MgAlSn (space group I4/mmm) by r²SCAN => bulk modulus 54 GPa
hexagonal Fe$_6$ScGe$_6$ (space group P6/mmm, #191) by r²SCAN => bulk modulus 133 GPa